Simulation summary

compound & symmetry & system & functional & remark & result \\
\hline
Ru4SnSi3 & R3 & - & PBEsol & without LO-TO splitting & highest zone-center phonon 410 cm⁻¹ \\
HfZr$_{2}$O$_{6}$ & No. 164 & - & PBEsol & - & lattice constant a 3.569 Å; lattice constant c 8.743 Å; density 7.867 g/cm³; mean distance to the nearest neighbour 2.179 Å \\
TiSiC$_{2}$ & No. 160 & - & rev-vdW-DF2 & - & lowest optical phonon at the zone centre (negative if imaginary) 169.8 cm⁻¹ \\
WPtS4 & P-6m2 & -1% biaxial strain in the (0001) plane & GFN1-xTB (tight binding) & - & volume 16.5 Å³ per atom \\
ordered MoS$_{1.5}$Se$_{0.5}$ & No. 156 & -1.5% uniaxial strain along [1-100] & rev-vdW-DF2 & - & volume 18.5 Å³ per atom \\
NaBiTi$_{2}$O$_{6}$ & No. 123 & - & PBEsol & - & formation energy -2.49 eV per atom \\
Tl$_{2}$CdGeTe$_{4}$ & No. 121 & -1% uniaxial strain along [001] & PBEsol & - & theoretical band gap 0.00 eV \\
Mg$_{2}$ZnO$_{3}$ & No. 47 & at 1.5 GPa & PBEsol & without LO-TO splitting & highest zone-center phonon 611 cm⁻¹ \\
SnPb$_{2}$Se$_{2}$Te & No. 156 & - & rev-vdW-DF2 & - & volume 30.3 Å³ per atom \\
Ga$_{5}$AlP$_{3}$Sb$_{3}$ & No. 156 & - & MACE-MPA-0 (machine-learned potential) & - & volume 25.2 Å³ per atom \\
ordered Ga$_{0.5}$Al$_{0.5}$N & No. 166 & at 12 GPa & LDA & - & volume 8.3 Å³ per atom \\
Ge$_{5}$C$_{7}$ & No. 156 & - & PBE & - & bulk modulus 100 GPa \\